Computed values

[SOGGA] ordered AlSb₀.₅As₀.₅ [No. 166]: softest optical mode frequency at q = 0 (negative if unstable) = 29.28 cm^-1
[MACE-MPA-0 (machine-learned potential)] CaIn₂S₄ [No. 97]: softest optical mode frequency at q = 0 (negative if unstable) = -42.19 cm^-1
[PET-MAD-S 1.6+D3(BJ) (machine-learned potential)] ordered LiIn₀.₅Ga₀.₅S₂ [No. 121]: softest optical mode frequency at q = 0 (negative if unstable) = 91.94 cm^-1
[MACE-MPA-0 (machine-learned potential)] RuPd₂NiSi₄ [No. 6]: softest optical mode frequency at q = 0 (negative if unstable) = 99.16 cm^-1
[PBEsol] ordered Mg₀.₅Cd₀.₂₅Hg₀.₂₅Te [No. 82]: softest optical mode frequency at q = 0 (negative if unstable) = 31.36 cm^-1
[MACE-MPA-0 (machine-learned potential)] Hf2V2C3 [C2/m]: softest optical mode frequency at q = 0 (negative if unstable) = 128.3 cm^-1
[MACE-MPA-0 (machine-learned potential)] ScInAl2O6 [P-3m1]: softest optical mode frequency at q = 0 (negative if unstable) = 109.9 cm^-1
[SevenNet-0 (machine-learned potential)] Co5CuAg6 [Cmmm]: softest optical mode frequency at q = 0 (negative if unstable) = 36.10 cm^-1
[MACE-MPA-0 (machine-learned potential)] RbZn₄P₃ [No. 166]: softest optical mode frequency at q = 0 (negative if unstable) = 44.36 cm^-1
[HSE06] KGdSeS [No. 10]: softest optical mode frequency at q = 0 (negative if unstable) = 66.44 cm^-1
[PBEsol] Sr2GeO2S2 [C2/m]: softest optical mode frequency at q = 0 (negative if unstable) = -123.2 cm^-1, one-third of the trace of the high-frequency dielectric tensor = 5.636, directionally averaged long-wavelength refractive index = 2.374
[PET-OMat-S (machine-learned potential)] WTeO₆ [No. 191]: softest optical mode frequency at q = 0 (negative if unstable) = -101.1 cm^-1
[HSE06] Mo₃Pd [No. 223]: softest optical mode frequency at q = 0 (negative if unstable) = 100.1 cm^-1
[EAM (force field)] Cu₃CoPtNi [No. 99] (remark: doubtful: it relaxed to a cell whose proportions differ from the given one's by over 8%): softest optical mode frequency at q = 0 (negative if unstable) = 71.48 cm^-1
[PET-OMAD-S (machine-learned potential)] Mg₂CdBN₃ [No. 194]: softest optical mode frequency at q = 0 (negative if unstable) = 26.46 cm^-1
[SevenNet-0 (machine-learned potential)] AgCuS [No. 63], (001) in-plane biaxial strain of -3%: softest optical mode frequency at q = 0 (negative if unstable) = 26.60 cm^-1
[HSE06] ZrIr₂Co [No. 123]: softest optical mode frequency at q = 0 (negative if unstable) = 147.0 cm^-1
[PBEsol] Sc2Ni6B [Fm-3m]: softest optical mode frequency at q = 0 (negative if unstable) = 117.9 cm^-1
[PBEsol] CaPdBN [No. 129]: softest optical mode frequency at q = 0 (negative if unstable) = 118.8 cm^-1
[SevenNet-l3i5 (machine-learned potential)] FeMn₂Ni [No. 10]: softest optical mode frequency at q = 0 (negative if unstable) = 100.6 cm^-1
[PET-OMat-S (machine-learned potential)] Ir₂NiSi₂ [No. 156]: softest optical mode frequency at q = 0 (negative if unstable) = 43.76 cm^-1
[PET-OMat-S (machine-learned potential)] U2CoPtPb [Pmc21]: softest optical mode frequency at q = 0 (negative if unstable) = 43.99 cm^-1
[rVV10] GeTe₅ [No. 63]: softest optical mode frequency at q = 0 (negative if unstable) = -42.11 cm^-1
[rev-vdW-DF2] COS [No. 160], 1.5 GPa: softest optical mode frequency at q = 0 (negative if unstable) = 134.6 cm^-1